DFT results

compound	space group	system	lab value	theory	remark	result
SnGeSi4O12	C2	-1.6% biaxial strain parallel to (001)	-	PBEsol	-	volume 13.2 Å³ per atom
ZrSn4Ge3	P3m1	-	-	SevenNet-l3i5 (machine-learned potential)	-	elastic constant C44 5.97 GPa
NaK2Cl3	P-3m1	-1.2% biaxial strain parallel to (0001)	-	r2SCAN+D3(BJ)	-	energy relative to the unstrained cell 1.089 meV/atom; mean in-plane stress, positive in tension -0.399 GPa
HgCsAs3O6	R3	-	-	r2SCAN	-	hole mass (harmonic mean over directions) 0.932 m_e
GaIn2As3	I-4m2	-3% biaxial strain parallel to (001)	-	PBE+D3	-	calculated band gap 0.00 eV
PtHfSe4	C2/m	-2% biaxial strain parallel to (100)	-	vdW-DF-C09	-	volume 22.1 Å³ per atom
Cd2MgS3	P3m1	-	-	HSE06@PBE	-	calculated smallest direct gap 2.539 eV
NiPd3Co4	Amm2	-	-	PBE	-	magnetic moment 1.09 μB per atom
half-Heusler BiNiY	-	ε_biax = +3% in the (001) plane, all other strains zero	-	PBEsol	-	energy relative to the unstrained cell 24.84 meV/atom; mean in-plane stress, positive in tension 5.752 GPa
OsCa2H6	Fm-3m	+1% biaxial strain parallel to (110)	-	MACE-MPA-0 (machine-learned potential)	without LO-TO splitting	highest zone-center phonon 1906 cm⁻¹
VZr3C4	Pm-3m	keeping the Zr3TaC4 lattice	-	PBEsol	-	magnetic moment 0.00 μB per atom
ordered GaP0.5Sb0.5	P-4m2	-	-	LDA	-	elastic constant C44 51.13 GPa; Poisson's ratio (Hill average) 0.247; Vickers hardness (empirical estimate) 6.351 GPa; longitudinal speed of sound in a polycrystal 4.928 km/s; transverse speed of sound in a polycrystal 2.856 km/s; elastic Debye temperature 329.4 K
ordered InSe0.75S0.25	P3m1	-	-	PBE+D3(BJ)	-	lattice constant a 3.999 Å; lattice constant c 16.48 Å; density 5.298 g/cm³; mean distance to the nearest neighbour 2.630 Å
ordered WGe0.2Si1.8	Fmm2	-	-	PBE	-	volume 13.9 Å³ per atom
33R-silicon carbide	-	uniaxial [0001] strain of +1.6%, laterally clamped	unstrained SiC (α, P63mc): electron mass 0.6 m_e (averaged effective mass)	r2SCAN	-	electron effective mass 0.48 electron masses
Ag3Ni	Pm-3m	-	-	PBE	-	formation energy 0.18 eV per atom
Cu3MnK4F12	Cmmm	-	-	PBE+U	-	magnetic moment 0.10 μB per atom
Pb2ZrSnO6	P4/mmm	at 8 GPa	-	r2SCAN	-	change in volume -4.167 %
RuC2	Pmmn	-	-	PET-OMAD-S (machine-learned potential)	-	elastic Debye temperature 696.9 K
Sr3BiCoO6	R-3c	-	-	PBE+U	-	largest spin moment on one atom 0.000 μB
WTa2	Fmmm	under uniaxial strain of +1.5% in the [100] direction	-	PET-OMAD-S (machine-learned potential)	-	volume 17.0 Å³ per atom
ordered Ge0.75Si0.25	P2/m	-	-	PET-OMat-S (machine-learned potential)	without LO-TO splitting	highest zone-center phonon 439 cm⁻¹
InTe	-	sheet	-	PBE	-	electron affinity 4.07 eV
ordered GaAs0.75Sb0.25	Cm	ε_biax = +1.5% in the (001) plane, all other strains zero	-	PET-OMat-S (machine-learned potential)	-	energy relative to the unstrained cell 4.493 meV/atom; mean in-plane stress, positive in tension 1.833 GPa